At the DD-RSH-CAM level, a Cu dopant on a W site in tungstenite (tungsten(IV) sulfide) (P6₃/mmc, No. 194) shows a minimum Cu–S interatomic distance in charge state 0 of 2.32 Å, a displacement of Cu from the lattice site in charge state 0 of 0.34 Å, a minimum Cu–S interatomic distance in charge state -1 of 2.34 Å, a displacement of Cu from the lattice site in charge state -1 of 0.37 Å, a minimum Cu–S interatomic distance in charge state -2 of 2.31 Å and a displacement of Cu from the lattice site in charge state -2 of 0.32 Å. At the r2SCAN+rVV10 level, a Cu dopant on a Cd site in greenockite (cadmium monosulfide) shows a minimum Cu–S interatomic distance in charge state 0 of 2.32 Å and a displacement of Cu from the lattice site in charge state 0 of 0.02 Å.